First-principles data

Q: What does r2SCAN+rVV10 give for the etch step PF3(g) → F (on 2 Ga) + PF2 (on 1 Ga and 1 O), with the surface's Ga-O parted (PF3 breaking its P-F bond) on clean (010) face of beta-Ga2O3 (1.37 nm² cell) (remark: the saddle covers only a later part of the step; the surface is metastable, as it has a lower form)?
A: The computed gap of the thin slab with its surface states (at the transition state) is 1.90 eV.

Task: estimate the DFT-HSE06 result for Hg(Si) in 4H-SiC [P6_3mc, hexagonal] (4H polytype, charge -1, spin 1/2, on the hexagonal site of Si, about C1 symmetry).
Answer: net spin on all the C atoms 0.84 electrons, net spin on all the Hg atoms 0.11 electrons and net spin on all the Si atoms 0.05 electrons

Q: What does RPBE//rev-vdW-DF2 give for the reaction CoH(PF3)4* → CoH(PF3)3* + PF3* on Co/Si-terminated CoSi(100) precovered with 6.4 Cl per nm² (1.56 nm² cell) (remark: the reactant is unbound in this method, so this means little)?
A: The activation barrier from the adsorbed reactant is 1.82 eV.

Task: estimate the ωB97X-D3(BJ) result for the protolytic elimination of CH4 from W(CH3)6 + HCl to form W(CH3)5Cl in the gas phase.
Answer: reaction entropy at 298 K and 1 bar -3.5 J/(mol K) and zero-point contribution to the reaction enthalpy 11.2 kJ/mol

Q: What does r2SCAN molecular dynamics give for the recoil ejection of WF from the surface of initially bare W(110), then modified (added F: 4.7 per nm²) (kick along the outward normal to the group WF as a whole with ligands that it shared with its neighbours, which has 10 W-W, 1 W-F and 1 F-W bonds to the surface and whose W lies 1.52 Å below the highest atom, 0.85 nm² cell at 0 K, one trajectory after a recoil of 11.75 eV)?
A: The force pulling the WF back (at 175.04 fs) is 1.36 eV/Å and the force pulling the WF back (at 233.88 fs) is 0.55 eV/Å.

Q: What does HSE06 on r2SCAN geometries give for an O atom (bonded to 4 Zn; 3.82 Å from the defect) at interstitial H (charge -1; as a hydroxyl; nearest metals Zn at 2.3 Å, Zn at 2.3 Å, Zn at 2.4 Å, Zn at 2.6 Å and Zn at 2.9 Å) in a-GaZnO (Ga:Zn = 1:5) (remark: such values missed their lab check; a learned potential made the glass; it may ionize in a larger cell; metals trap two of the electrons, and in HSE06 such forms are almost never as stable as charge +1; includes a lasting rearrangement of the glass; the sign means little, as η is near 1)?
A: The quadrupole coupling C_Q of ¹⁷O is -1.71 MHz.

Task: estimate the PBEsol on r2SCAN+rVV10 geometries result for a substrate-free HfO2 film with a thickness of 8 cation layers, cut parallel to the (101) plane of the polar Pca21 crystal (polar axis c, with 3 × (O replaced by NH) on each face per 36 Å² cell) (remark: not checked against measurements; includes the effect of the field from its faces' net charge; the bare film is only metastable; it may have no barrier to the lower form; only metastable).
Answer: energy change from the bare film (per O replaced by NH, taking up NH3 and giving off H2O, negative if favorable) 0.830 eV

Q: What does LAK on r2SCAN geometries give for an O atom (bonded to 2 Ga and 1 Zn at 1.84 to 1.97 Å) (the higher in coupling of 2 such) in a-GaZnO (Ga:Zn = 1:1) (defect-free, quenched sample 3) (remark: such values missed their lab check; a learned potential made the glass)?
A: The quadrupole coupling C_Q of ¹⁷O is 5.60 MHz.

Task: estimate the TASK result for a near-interface H-decorated B_C defect in the polar-face SiO2/4H-SiC stack (3.8 Å into the 4H-SiC from interface 1, the Si face, (0001), of 4H-SiC against SiO2) (remark: one site in one model; a metastable level in HSE06; the passivant doesn't stay bonded at the defect; the same calculation in HSE06 missed its lab check).
Answer: transition level above valence band of 4H-SiC (-1/-2) 1.88 eV

Task: estimate the HSE06-D3(BJ)//r2SCAN+rVV10 result for the reaction O-SiH(NMe2)2* + OH → O-SiH(NMe2)(OH)* + NMe2 (ligand's substitution by a radical; following O-H* + SiH(NMe2)3 → O-SiH(NMe2)2* + HNMe2; the grafted Si is bonded to one O of the surface) on α-cristobalite SiO2(101) with 4.9 single silanols per nm² (1.63 nm² cell) (remark: not checked against measurements; a higher saddle may lie on the way).
Answer: transition-state energy (relative to the separated reactants) -1.62 eV, reverse barrier (from the adsorbed products) 0.55 eV and overall barrier (largest rise from any state to a later one, desorption included) 0.74 eV

Task: estimate the PBEsol ΔSCF on r2SCAN+rVV10 geometries result for a C atom (in C8H13Pt; bonded to H, 2 C and Pt, and to Ta of the surface) of reacted Pt(MeCp)Me3 (split into C8H13Pt (on Ta) and CH3 (on Ta)) on bare Ta(110) surface (coverage 0.81 per nm²) (remark: not checked against measurements; other products may be lower).
Answer: core-level C 1s binding-energy shift (relative to C bonded to H, 2 C and Pt in gaseous Pt(MeCp)Me3, a mean over 2 such atoms, after adding the adsorbate-free surface's work function) -1.00 eV

Q: What does DFT-r2SCAN give for an O atom (bonded to 1 In, 1 Ga and 2 Zn; 2.41 Å from the defect) at an O vacancy with one H 2.7 Å away (charge -1; as H on metal; the missing O was bonded to 2 In and 2 Zn; the metals nearest to the vacant site are In at 1.7 Å, Zn at 1.9 Å, In at 2.0 Å, Zn at 2.7 Å and Ga at 3.6 Å) in non-crystalline In–Ga–Zn oxide with [In]:[Ga]:[Zn] = 5:1:6 (remark: such values missed their lab check; a learned potential made the glass; it may ionize in a larger cell; metals trap two of the electrons, and in HSE06 such forms are almost never as stable as charge +1)?
A: The quadrupole coupling C_Q of ¹⁷O is 2.18 MHz and the field-gradient asymmetry η is 0.87.

Task: estimate the DFT-r2SCAN result for a V(Al)-V(N) pair in aluminum nitride AlN (net spin 1 μB at charge +1 and 0 μB at charge 0, in a metastable form at charge 0) (remark: such values missed their lab check).
Answer: relaxation energy (charge +1, from the geometry of charge 0) 0.49 eV, Huang Rhys factor (charge +1, from the geometry of charge 0) 7.3, effective phonon energy (charge +1, along the +1/0 configuration coordinate) 52 meV, relaxation energy (charge 0, from the geometry of charge +1) 0.66 eV, Huang Rhys factor (charge 0, from the geometry of charge +1) 9.4 and effective phonon energy (charge 0, along the +1/0 configuration coordinate) 60 meV

Q: What does LAK on r2SCAN geometries give for an O atom (bonded to 2 In and 1 Ga; 2.84 Å from the defect) at interstitial H (charge +1; as a hydroxyl; nearest metals In at 2.3 Å, Ga at 2.4 Å, Ga at 2.7 Å, In at 3.0 Å and In at 3.2 Å) in a-InGaO (In:Ga = 2:1) (remark: such values missed their lab check; a learned potential made the glass)?
A: The quadrupole coupling C_Q of ¹⁷O is 5.30 MHz.

Q: What does r2SCAN with a full core hole give for an O atom (neighbours Ga at 1.82 Å (which has 4 O), In at 2.07 Å (5 O), In at 2.17 Å (5 O)) in non-crystalline In–Ga–Zn oxide with [In]:[Ga]:[Zn] = 2:1:1 (defect-free, quenched sample 5, 1 eV broadening, energy scale calibrated to ZnO's measured peak) (remark: such values missed their lab check; a learned potential made the glass)?
A: The onset of the O K-edge absorption (where the cross-section reaches 0.25 Mb) is 532.10 eV, the centroid of the O K-edge absorption (over 528 to 548 eV) is 538.56 eV, the peak energy of the O K-edge absorption (1st of 2 peaks) is 536.2 eV and the peak energy of the O K-edge absorption (2nd of 2 peaks) is 546.8 eV.

Task: estimate the HISS result for an O vacancy with added S near the interface of amorphous HfO2 on amorphous In2O3 (0.6 Å into the amorphous In2O3 from interface 1) (remark: one site in one model; the glass itself may hold the carrier; the passivant doesn't stay bonded at the defect; includes a wider rearrangement of the stack; the same calculation in HSE06 missed its lab check).
Answer: transition level above valence band of amorphous In2O3 (+6/0) 2.51 eV

Task: estimate the rev-vdW-DF2 result for the reaction MoO(acac)2* → MoO(acac)* + acac* on Mo(111) (acac: acetylacetonate) (remark: this method missed its lab check; the saddle has no imaginary mode on a rigid slab; the barrier may be far too high, as the path may not begin at the reactant's lowest pose; DFT didn't follow the whole path).
Answer: activation barrier from the adsorbed reactant 0.26 eV

Q: What does DFT-HSE06 give for a V(O)-V(O) pair in theta-Al2O3 (charge -1, spin 1/2, on the O site with 3 Al at a mean 1.83 Å and the O site with 3 Al at a mean 1.79 Å, about C1 symmetry, nucleus: Al with 4 O at 1.89 to 2.07 Å, with the most spin) (remark: the isotropic part lacks core polarization)?
A: The isotropic ²⁷Al hyperfine coupling a is 764 MHz and the axial ²⁷Al hyperfine coupling b (A∥ = a + 2b) is 18.2 MHz.

Q: What does PBE0-D3(BJ)//ωB97X-D3(BJ) give for the gas-phase ligand exchange WCl6 + GeH4 → WHCl5 + GeH3Cl (remark: not checked against measurements)?
A: The reaction enthalpy at 298 K is 18.0 kJ/mol.

Task: estimate the PBEsol on r2SCAN geometries result for vacancy-mediated migration of rhodium in zirconium silicide ZrSi2 [Cmcm, orthorhombic] (on Si's site, paired with a vacancy of Si, axes c < a < b, rich limits set by the pure elements or spontaneous vacancies, ignoring other compounds) (remark: the same calculation in r2SCAN missed its lab check; diffusion in real samples may be far faster).
Answer: activation energy of diffusion with equilibrium vacancies (Zr-rich) 1.76 eV and activation energy of diffusion with equilibrium vacancies (Si-rich) 2.90 eV

Task: estimate the PBEsol ΔSCF on HSE06 geometries result for an O atom (bonded to 2 Si at 1.65 Å with an angle of 143°; 1.7 Å from the defect's centre; at the interface) at a Si dangling bond (backed by two Si and one O) (charge 0; spin moment 1 μB; 0.6 Å into the Si from the interface) in a stack of HfSiO4 on Si(001) (remark: atoms' shifts narrowly missed their lab check; one small model of the interface).
Answer: initial-state part of the O 1s shift (relative to the same atom without the defect) 0.08 eV and final-state (screening) part of the O 1s shift (relative to the same atom without the defect) -0.17 eV

Task: estimate the HSE06 on r2SCAN geometries result for Mn on Al's site at the As core of the 90° Shockley partial in aluminum arsenide AlAs [F-43m, cubic] (Burgers vector 1/6⟨112⟩, line along ⟨110⟩, glide plane (111), core structure: glide set, with the double-period reconstruction, one defect per 16.1 Å of line) (remark: not checked against measurements).
Answer: most stable charge state (at the core, Fermi level at mid-gap) -1 e, most stable charge state (in the bulk, Fermi level at mid-gap) -1 e, transition level above the bulk valence band (+1/0, in the bulk) 0.03 eV and transition level above the bulk valence band (0/-1, in the bulk) 0.34 eV

Task: estimate the ωB97M-V//ωB97X-D3(BJ) result for gas-phase ligand exchange between TaI5 and Al(N(CH3)2)3 to form Ta(N(CH3)2)I4 and Al(N(CH3)2)2I (remark: not checked against measurements; one step's saddle wasn't found in DFT).
Answer: transition-state enthalpy at 298 K (relative to the separated reactants, singlet path, step 2 of 2) -85.6 kJ/mol

Task: estimate the harmonic transition-state theory on RPBE//rev-vdW-DF2 result for the reaction CH2CCHC* → CHCCHC* + H* on Rh(100).
Answer: log10 of the forward rate constant in s⁻¹ (200 °C) 10.9, log10 of the forward rate constant in s⁻¹ (300 °C) 11.2, log10 of the forward rate constant in s⁻¹ (400 °C) 11.5 and log10 of the backward rate constant in s⁻¹ (300 °C, per site at unit coverages) 7.2

Q: What does harmonic transition-state theory on RPBE//rev-vdW-DF2 give for the reaction Hf(NH2)Cp2* → HfCp2* + NH2* on Hf/N-terminated HfN(100)?
A: The log10 of the forward rate constant in s⁻¹ (200 °C) is 2.4, the log10 of the forward rate constant in s⁻¹ (300 °C) is 4.3, the log10 of the forward rate constant in s⁻¹ (400 °C) is 5.6 and the log10 of the backward rate constant in s⁻¹ (300 °C, per site at unit coverages) is 7.6.

Q: What does DFT-r2SCAN give for oxygen vacancy near the SiO2/Si(001) interface (3.1 Å into the amorphous SiO2 from interface 2, at a site bonded to 2 Si) (remark: one site in one model; one charge is only metastable; the carrier is trapped on other atoms nearby; its rebonding leaves an atom further out short of a bond; the defect moves or rebonds away from this site; not converged with the cell's size; the same calculation in HSE06 missed its lab check)?
A: The transition level above valence band of Si (+2/+1) is -0.57 eV.

Task: estimate the PBE0-D3(BJ)//ωB97X-D3(BJ) result for the gas-phase ligand exchange Ga(CH3)3 + BBr3 → Ga(CH3)2Br + BBr2CH3 (remark: not checked against measurements).
Answer: activation enthalpy at 298 K (from separated reactants, singlet path) 13.8 kJ/mol

Task: estimate the DFT-PBEsol result for Ca-deficient perovskite CaTiO3 with 1 Ca-site vacancy and 2 Ca-site Bi per 8 f.u. (lowest arrangement found, stress-free, space group Pm, pseudocubic axes a ≤ b ≤ c, single domain at 0 K and fixed strain) (remark: the same calculation in r2SCAN+rVV10 missed its lab check; the perovskite cell's tilts and polarity may come from its cation order; the cell is polar, so this may be a frozen ferroelectric's response; r2SCAN+rVV10 overestimates undoped CaTiO3's permittivity).
Answer: permittivity between fields of ±1 MV/cm (along b) 154, polarization induced by 1 MV/cm (along b, in the stiffer sense) 12.45 μC/cm², energy density stored at 1 MV/cm (along b, in the stiffer sense) 5.18 J/cm³, polarization induced by 1 MV/cm (along b, in the softer sense) 14.69 μC/cm² and energy density stored at 1 MV/cm (along b, in the softer sense) 5.76 J/cm³

Q: What does harmonic transition-state theory on optB88-vdW//rev-vdW-DF2 give for the reaction Pt(CH3)3(Cp)* + H* → Pt(CH3)3* + CpH* on Pt(111) (remark: the same calculation in rev-vdW-DF2 missed its lab check on barriers; only an estimate, as no saddle converged)?
A: The log10 of the forward rate constant in s⁻¹ (200 °C, per site at unit coverages) is 6.6, the log10 of the forward rate constant in s⁻¹ (300 °C, per site at unit coverages) is 7.9, the log10 of the forward rate constant in s⁻¹ (400 °C, per site at unit coverages) is 8.8 and the log10 of the backward rate constant in s⁻¹ (300 °C, per site at unit coverages) is -10.2.

Task: estimate the LAK on r2SCAN geometries result for rutile GeO2 (P42/mnm) with W on 2.08% of the Ge sites (7.5×10²⁰ cm⁻³) (periodic array of neutral dopants, at the undoped r2SCAN lattice, site symmetry mmm, no spin-orbit coupling) (remark: the same calculation in HSE06 missed its lab check; another form is close in energy, and other methods may prefer it; other states lie between the host-like edges).
Answer: computed change in the band gap on doping (between the host-like band edges) 0.100 eV

Task: estimate the r2SCAN+rVV10//rev-vdW-DF2 result for SiHCl3 adsorbed on Si-terminated Mo3Si(110) precovered with 8.9 Cl per nm² (1.35 nm² cell) (remark: the same calculation in rev-vdW-DF2 missed its lab check on clean surfaces; it binds differently on the clean surface).
Answer: change in adsorption energy from the clean surface (positive if weaker) 0.11 eV

Q: What does r2SCAN ΔSCF on HSE06 geometries give for an O atom (bonded to 4 Hf at 2.13 to 2.30 Å; 3.4 Å from the defect's centre; 1.4 Å into the amorphous HfO2 from the interface) at interstitial H (charge +1; 1.9 Å into the amorphous HfO2 from the interface) in a stack of amorphous HfO2/amorphous Al2O3 heterostructure (remark: atoms' shifts narrowly missed their lab check; one small model of the interface; includes a wider rearrangement of the stack)?
A: The core-level O 1s binding-energy shift (relative to the same atom without the defect) is 0.36 eV.